Simulation summary

1. TiSi (titanium silicide) (Pnma), freestanding 0.42-nm-diameter nanowire oriented along the [100] direction, Ti3Si3 per period, 6 atoms in total: PBEsol on rescaled r2SCAN geometries (remark: this method missed its lab check on elements' work functions; partly reconstructed from the ideal cut; counted from a Fermi level inside its gap) workfunction ϕ 4.16 eV
2. the aqueous cleavage of the Si-N bond of SiF3-NH2 (a cluster model of silicon nitride) by H3PO4, 3 further explicit waters, etchant at 1 mol/L, associative path: r2SCAN-D4/SMD//B3LYP-D4 (remark: this method missed its lab check) G_rel of the reactant complex (RC) at 25 °C, with the infinitely separated reactants set to zero 23.4 kJ mol⁻¹, G_rel of the 1st intermediate (adduct, T = 25 °C, referenced to separated reactants) 9.5 kJ mol⁻¹, Gibbs free energy change from the separated reactants to the second intermediate, an adduct, at 25 °C -43.9 kJ mol⁻¹, ΔG‡ for Si-O bond formation via TS3 measured from the separated reactants at 25 °C -15.7 kJ mol⁻¹, Gibbs free energy of the third intermediate (adduct) relative to the separated reactants at 25 °C -64.5 kJ mol⁻¹, Gibbs energy of the fourth transition state relative to the separated reactants (Si-N breaks and 4 H transfers, 25 °C) 1.2 kJ/mol
3. free-standing (010) slab of polar orthorhombic (Pca21) HfO2 with 6 cation layers, 1 by 2 cell, nothing adsorbed on either side, c is the polar direction: r2SCAN+rVV10 (remark: the same calculation in HSE06 missed its lab check; the k-mesh can miss a band edge) ionization energy (IE) from the bulk VBM to the mean vacuum level of the two faces 7.86 eV
4. gaseous Pt(CO)⁻, doublet, anion of: carbonylplatinum: ωB97X-D3(BJ) interatomic distance d(Pt-C) 1.796 angstrom
5. corundum-type Ga2O3, Hf incorporated on the Ga sublattice, charge state +1, free-carrier scattering neglected, directionally averaged: r2SCAN + T-matrix and Boltzmann transport (remark: this method missed its lab check on dopants that give free carriers; the defect's scattering is probably a little low) κ_ph (T = 300 K, n_def = 1 × 10¹⁷ cm⁻³) 16.3 W/(m·K), lattice thermal conductivity κ_L (300 K, 1e18 defects/cm³) 16.3 W/(m·K), κ_ph (T = 300 K, n_def = 1 × 10¹⁹ cm⁻³) 15.9 W/(m·K), lattice thermal conductivity at 300 K for a defect concentration of 1 × 10²⁰ cm⁻³ 13.8 W/(m·K), 300 K lattice thermal conductivity at a defect density of 1E21 cm-3 8.56 W/(m·K)
6. 5-atom Zn cluster on the W(110) surface, lowest in energy among the flat-lying isomers: r2SCAN+rVV10 closest Zn···Zn contact within the cluster 2.62 angstrom, nearest-neighbour distance to surface W 2.56 angstrom, net Bader charge of the cluster -0.43 e, total Hirshfeld spin moment of the cluster 0.0 μ_B, metal–support adhesion energy of the whole cluster, with the free cluster held in its adsorbed shape (positive if bound) 10.11 eV
7. ordered Hf0.5Zr0.5O2 (Pc), Co incorporated on the Hf sublattice, spin-polarized, total moment 3 μB at charge state -2 and 2 μB at charge state -3: DD-r2SCAN (remark: the host also self-traps holes; such values missed their lab check) classical (Franck-Condon) emission energy for radiative hole capture at charge -3 4.68 eV
8. bare Cu(111) surface, reaction [C6H6N]* + HfCp2Cl2 → Cl* + [C6H6N]Hf(C5H5)2Cl (HfCp2Cl2 = dichlorobis(cyclopentadienyl)hafnium) at a full inhibitor layer of aniline (bound by aniline → C6H6N* + ½ H2; 5.4 per nm²), A = 1.48 nm² per cell: r2SCAN+rVV10 (remark: not checked against measurements; a surface atom is drawn up, over an unknown barrier) E(adsorbed products) − E(separated reactants) 0.84 eV, reaction energy to the fully separated products, referenced to the separated reactants 2.02 eV
9. N_O defect in a-In-Ga-Zn-O with a cation ratio of In:Ga:Zn = 1:4:1, O site, original bond lengths 1.91 Å (Ga), 1.92 Å (Zn), 2.44 Å (In): r2SCAN (remark: a learned potential made the glass; not checked against measurements, and a related check on crystals missed; the RPA puts such levels lower in energy; one site in one model) charge-state transition level (+1/-1) under the CBM 0.86 eV
10. amorphous oxide of In and Zn in the atomic ratio 1:3, Zn atom (neighbours O at 1.97, 2.02 and 2.07 Å; H at 1.61 Å; nearest metal Zn at 2.90 Å; 1.61 Å from the defect) at interstitial H (charge -1; as H on metal; nearest metals Zn at 1.6 Å, Zn at 1.9 Å, In at 2.9 Å, Zn at 3.0 Å and Zn at 3.0 Å): HSE06 on r2SCAN geometries (remark: such values missed their lab check; a learned potential made the glass; usually not the lowest form at this charge) QCC C_Q for Zn-67 -16.0 MHz, electric field gradient asymmetry parameter 0.41
11. amorphous Ta50Si20N30, without spin: r2SCAN (remark: not checked against measurements; a learned potential made the glass) ρ 12.28 g/cm³, density of states at the Fermi level 0.37 states/(eV atom)
12. dissociation of adsorbed cyclo[CH(SiI3)CHCHCHCH] into adsorbed Cp and adsorbed SiI3 on Si-terminated C54-TiSi2(111): rev-vdW-DF2 (remark: not checked against measurements; the surface itself rearranges) ΔE_r (each adsorbed species calculated separately) -0.97 eV
13. wurtzite ZnO (P63mc), Bi on Zn's site, charge +1, no free-carrier scattering, 1e20 defects/cm³, 300 K, relaxation-time approximation: r2SCAN + T-matrix and Boltzmann transport (remark: this method missed its lab check on dopants that give free carriers; the defect's scattering is probably a little low) 50% accumulation frequency of the lattice thermal conductivity 2.9 THz, MFP below which phonons contribute 50% of the lattice thermal conductivity 30 nm
14. pristine Mo(110), surface Mo atom (bonded to 10 Mo, and to O of the adsorbate; 0.1 Å above the adsorbate-free surface's top heavy atom; one of 2 alike) beside reacted MoOCl4 (split into ClMoO (on Mo) and 3 × Cl (on Mo)), surface coverage 0.89 nm⁻²: PBEsol ΔSCF on r2SCAN+rVV10 geometries (remark: its lab check passed, but had no case like this; other products may be lower) Mo 3d5/2 BE (vs. E_F, one-point calibration to experiment) 227.89 eV, Mo 3d5/2 core-level shift with respect to the substrate line -0.01 eV
15. isolated slab of 6 cation layers cleaved from bulk rutile TiO2 (P42/mnm) along the (100) plane, after in-plane lattice relaxation, areas referred to the as-cut slab, bare surfaces: r2SCAN+rVV10 (remark: not checked against measurements; the k-mesh can miss a band edge) IP (average of both sides) 7.99 eV, average electron affinity (EA) of the top and bottom surfaces 5.39 eV, computed band gap (counting any surface states) 2.6 eV
16. amorphous In-Ga-Zn oxide (In:Ga:Zn = 1:3:6), Zn atom (bonded to 4 O; 3.58 Å from the defect) at interstitial H (charge -1; as a hydroxyl; nearest metals Ga at 2.4 Å, Zn at 2.5 Å, Zn at 2.6 Å, Zn at 2.7 Å and Ga at 2.9 Å): LAK on r2SCAN geometries (remark: such values missed their lab check; a learned potential made the glass; metals trap two of the electrons, and in HSE06 such forms are almost never as stable as charge +1; includes a lasting rearrangement of the glass) QCC C_Q for Zn-67 -22.2 MHz
17. electron-attachment-induced fragmentation of vapor-phase CrH2 into CrH⁻ and neutral H: CCSD(T)//ωB97X-D3(BJ) (remark: not checked against measurements; a ground state's spin is unsure) thermodynamic threshold energy at 0 K 1.65 eV
18. bare Ru(0001), reaction [C5H7O2]* + Ru(PhEt)(Et-chd) → [C5H7O2]Ru(PhEt)* + Et-chd (Ru(PhEt)(Et-chd) = (1-ethyl-1,4-cyclohexadiene)(ethylbenzene)ruthenium) at a full inhibitor layer of acetylacetone (enol) (bound by Hacac → C5H7O2* + ½ H2; 2.5 per nm²), less one molecule per cell,, 1.57 nm² cell: r2SCAN+rVV10 (remark: not checked against measurements; other bonds change too) reaction energy to the fully separated products, referenced to the separated reactants -0.87 eV
19. Ni adatom on Si-terminated fluorite NiSi2(311), unreconstructed surface, lowest-energy termination: RPBE (remark: the same calculation in r2SCAN missed its lab check on pure metals' adatoms; its lowest form is Ni on Si's site plus Si adatom; a lower path may exist; a lower form of the defect may exist; this ideal face wouldn't be stable in equilibrium) migration barrier along [0-11] 0.81 eV, E_m along [0-11] (from the lowest metastable state on the path) 0.66 eV, E‡ for migration parallel to [0-11], relative to the unreconstructed defect configuration 0.66 eV, migration energy E_m for motion across [0-11] 1.60 eV, migration barrier across [0-11] relative to the lowest metastable state on the path 1.46 eV
20. single Ir atom adsorbed on Ir(111), non-reacted adsorption configuration: PBEsol (remark: the same calculation in r2SCAN+rVV10 missed its lab check) adsorption energy relative to the isolated gas-phase atom (positive = exothermic) 6.13 eV
21. a free-standing (110) film of 4 cation layers cut from rutile (P42/mnm) GeO2, 2×1 cell, with 5 H2O taken up on each face per 36 Å² cell: r2SCAN+rVV10 (remark: this method missed its lab check) surface formation energy (mean of both faces, relative to the crystal and free H2O at 0 K) -1.0 J m-2, adsorption energy per H2O relative to the bare film (negative if favorable) -1.075 eV
22. Si0.5Ge0.5(100)-(2×1), with one H on each dimer atom, after replacing 6.5 H per nm² by Cl, reaction H(surface) + HCl(g) → Cl(surface) + H2(g), 1.23 nm² cell: HSE06//r2SCAN+rVV10 (remark: r2SCAN+rVV10 missed its lab check on metals; one random arrangement of the alloy) mean reaction energy between zero coverage and this coverage -0.50 eV, incremental reaction energy, averaged from 4.9 per nm² up to this coverage -0.33 eV
23. interstitial O in amorphous Ga-Zn oxide (Ga:Zn = 1:5), at a site where it rests at charge 0 as a peroxide ion, with O bonded to Zn at 2.01 Å, Zn at 2.05 Å, Zn at 2.08 Å, and O bonded to Zn at 2.00 Å, Zn at 2.14 Å, Fermi level at the conduction band minimum, against ½O2: DD-PBE0 (remark: a learned potential made the glass; not checked against measurements, and a related check on crystals missed; a single hole may be bound too weakly; one site in one model; a lower form of another sort isn't counted) energy required to form the defect in charge state -1 -0.22 eV
24. the gas-phase reaction Mg(vinyl)Cl → MgCl + vinyl: a collision-limit estimate on CCSD(T)//PBE0-D3(BJ) (remark: not checked against measurements) upper-bound log10 k(p→∞) at 200 °C, with k in s⁻¹ -15.1, upper-bound log10 k(p→∞) at 300 °C, with k in s⁻¹ -9.4, upper-bound log10 k(p→∞) at 400 °C, with k in s⁻¹ -5.4